Rh5Hf4Sc(1 1 0) slab (P4/mmm), 9.2 Å thick | DFT-PBEsol | surface energy per unit area: 1.67 J m-2
MnHf2B2(1 0 1) slab (P4/mbm), 4.4 Å thick | DFT-r2SCAN | surface energy per unit area: 3.15 J m-2
SnSeTe(0 1 0) slab (Pnma), 8.0 Å thick | rev-vdW-DF2 (remark: doubtful: it includes the strain energy of another functional's geometry) | surface energy per unit area: 0.31 J m-2
Pt2FeTa(1 0 0) slab (I4/mmm), 7.7 Å thick | DFT-HSE06 (remark: doubtful: it includes the strain energy of another functional's geometry) | surface energy per unit area: 2.66 J m-2
Mo6W3Nb(0 1 0) slab (P21/m), 4.4 Å thick | DFT-PBEsol | surface energy per unit area: 3.13 J m-2
ordered K0.2Na0.8I(1 0 0) slab (Immm), 9.2 Å thick | DFT-HSE06 | surface energy per unit area: 0.19 J m-2
NiPtFe2(10-10) slab (R-3m), 6.0 Å thick | DFT-PBEsol | surface energy per unit area: 2.28 J m-2
SnIn4(1 0 1) slab (P4/nbm), 9.2 Å thick | DFT-r2SCAN | surface energy per unit area: 0.35 J m-2
Ag2SnS2Te (Cmc21), (100) surface, 6.1 Å film | DFT (LDA) (remark: doubtful: it includes the strain energy of another functional's geometry) | surface energy per unit area: 0.31 J m-2
ordered Sc0.75In0.25N(1 0 0) slab (Pmmn), 8.0 Å thick | DFT-HSE06 (remark: doubtful: it includes the strain energy of another functional's geometry) | surface energy per unit area: 2.74 J m-2
MnAu3 (P63/mmc), (0001) surface, 11.7 Å film | optPBE-vdW (remark: not the ground state; doubtful: it includes the strain energy of another functional's geometry) | surface energy per unit area: 0.91 J m-2
InPtMg(1 0 0) slab (I4mm), 8.7 Å thick | DFT-PBEsol | surface energy per unit area: 1.29 J m-2
MgSrBa2(1 1 0) slab (P4/mmm), 12.2 Å thick | SevenNet-0 (machine-learned potential) | surface energy per unit area: 0.14 J m-2
Pd2B(0 1 0) slab (Pnnm), 7.6 Å thick | optB88-vdW (remark: doubtful: it includes the strain energy of another functional's geometry) | surface energy per unit area: 1.83 J m-2
La3Si2C2(1 0 0) slab (I4/mmm), 5.7 Å thick | DFT-PBEsol | surface energy per unit area: 1.39 J m-2
Nb3TiCN3(11-20) slab (R3m), 4.6 Å thick | r2SCAN+SOC (remark: doubtful: it includes the strain energy of another functional's geometry) | surface energy per unit area: 2.80 J m-2
AuZr4As(1 0 1) slab (P4/mcc), 6.3 Å thick | HSE12s+SOC (remark: doubtful: it includes the strain energy of another functional's geometry) | surface energy per unit area: 1.70 J m-2
AlRuMo(1 1 0) slab (I4mm), 8.3 Å thick | DFT-HSE06 (remark: doubtful: it includes the strain energy of another functional's geometry) | surface energy per unit area: 2.64 J m-2
Sc3AuAl2 (P4/mmm), (110) surface, 9.6 Å film | r2SCAN+SOC | surface energy per unit area: 1.35 J m-2
Li3OsO4 (C2/m), (010) surface, 5.8 Å film | N12 (remark: not the ground state; doubtful: it includes the strain energy of another functional's geometry) | surface energy per unit area: 1.10 J m-2
ScIn3GaN5 (R3m), (11-20) surface, 6.9 Å film | DFT-r2SCAN | surface energy per unit area: 1.50 J m-2
RhLaAsO(1 0 0) slab (P4/nmm), 6.1 Å thick | DFT-HSE06 (remark: doubtful: it includes the strain energy of another functional's geometry) | surface energy per unit area: 1.04 J m-2
CuSr2(1 0 1) slab (I4/mcm), 5.1 Å thick | DFT-HSE06 (remark: doubtful: it includes the strain energy of another functional's geometry) | surface energy per unit area: 0.38 J m-2
ordered AlP0.4As0.4Sb0.2(0 1 0) slab (Cm), 4.0 Å thick | WC (remark: doubtful: it includes the strain energy of another functional's geometry) | surface energy per unit area: 0.69 J m-2